DFT results

Calculations on Fe2Li5Si2O9 [P-1, #2] with r2SCAN+U yield a largest atom-resolved magnetic moment of 3.63 μ_B and a FM stabilisation energy against the most favourable competing order of -57.3 meV per magnetic atom. With r2SCAN+rVV10, we obtain for Mn2ZnSb2 [P42/nmc] a largest atom-resolved magnetic moment of 4.13 μ_B, a μ0M of 0.00 T and a FM stabilisation energy against the most favourable competing order of -300 meV per magnetic atom. With r²SCAN, we obtain for MnGeF8 [Imm2, #44] a volume per atom of 11.2 Å^3/atom. Calculations on NiCs2O3 [C2/m, #12] with r2SCAN+rVV10 yield a theoretical minimum direct band gap of 0.81 eV. Calculations on CrFeK4S4 [I222, #23] with r²SCAN yield a crystal density of 2.52 g/cc, a decomposition energy ΔEd (compound minus competing phases) of 13 meV atom⁻¹ and a cohesive energy of 3.50 eV atom⁻¹. With GGA-PBE, we obtain for TaScBa2S6 [P21/c, #14] a magnetic moment per atom of 0.00 Bohr magnetons per atom. With r2SCAN+U+rVV10, we obtain for MnKO2 [Pmmn, #59] a formation energy per atom of -1.96 eV atom⁻¹. With r²SCAN, we obtain for MnRhP [P-62m] a formation energy per atom of -0.74 eV atom⁻¹. Calculations on Os2La2BaON6 [I4/mmm, #139] with the learned potential PET-MAD, at its own relaxed structure and not DFT's yield a MLIP equilibrium volume V0 of 13.49 Å^3/atom, a formation energy after relaxation with a machine-learned potential only of -0.893 eV atom⁻¹ and a ML-predicted energy above hull at the ML-relaxed geometry of 148 meV atom⁻¹. With r²SCAN, we obtain for CuLuSe2 [P3m1, #156] a theoretical minimum direct band gap of 1.74 eV. Calculations on U5Si2PO [Cmcm, #63] with r²SCAN yield a magnetic moment per atom of 0.30 Bohr magnetons per atom. With r²SCAN, we obtain for MgFe2Al5 [Pnnm] a formation energy per atom of -0.12 eV atom⁻¹.